Computed values

1. Rb2PtH6 in Fm-3m, Sr substituting for Rb, 1 in 16: r2SCAN meta-GGA (remark: doubtful: the moment doesn't fit the electron count, so bands are partly filled on this k-mesh) net spin moment of the cell 0.776 μB, largest spin moment on one atom 0.026 μB
2. TiMoSTe3 in P3m1, Ta substituting for Ti, 1 in 4: r2SCAN meta-GGA net spin moment of the cell 1.043 μB, largest spin moment on one atom 0.208 μB
3. Heusler Co₂MnSi in Fm3̄m, no. 225: HSE06 hybrid DFT net spin moment of the cell 40.45 μB, largest spin moment on one atom 3.460 μB [experiment: ordered moment 3.6 μB (L21, for Mn)]
4. MnSc₂MgO₆ in R3̄, no. 148, Na_Mg, 1 in 4: r2SCAN+rVV10 net spin moment of the cell 11 μB, largest spin moment on one atom 2.601 μB
5. MoZrBa₂O₆ in I4/mmm, no. 139, neutral V_O, 30-atom cell: HISS net spin moment of the cell 8 μB, largest spin moment on one atom 1.708 μB
6. Ga₂In₂P₃As in Pm, no. 6, Ge_In (site 1 of 4), 1 in 8: r2SCAN+rVV10 (remark: doubtful) net spin moment of the cell 0.185 μB, largest spin moment on one atom 0.031 μB
7. cubic tungsten trioxide, Ni_W, 1 in 8: DFT (PBEsol) (remark: doubtful: the cell isn't fully relaxed) net spin moment of the cell 1.926 μB, largest spin moment on one atom 0.274 μB
8. Ti₂MnO₄ in I4₁/amd, no. 141, neutral V_Mn, 28-atom cell: HSE06 hybrid DFT (remark: doubtful) net spin moment of the cell 9.001 μB, largest spin moment on one atom 4.467 μB
9. kotoite-type Mn₃B₂O₆, Se_O (site 1 of 2), 1 in 24: r2SCAN+rVV10 (remark: not the ground state) net spin moment of the cell 60 μB, largest spin moment on one atom 4.419 μB
10. Al₃GaN₃P in Pm, no. 6, Cd_Ga, 1 in 4: TASK (remark: doubtful) net spin moment of the cell 0.249 μB, largest spin moment on one atom 0.041 μB
11. zirconium trisulfide (ZrS₃) in P2₁/m, no. 11, Co_S (site 1 of 3), 1 in 24: r2SCAN+rVV10 net spin moment of the cell 1 μB, largest spin moment on one atom 1.319 μB
12. Zn₃Cd₂S₂Se₃ in Imm2, no. 44, Sb_Zn (next to 2 S and 2 Se), 1 in 9: r2SCAN+D4 net spin moment of the cell 0.960 μB, largest spin moment on one atom 0.292 μB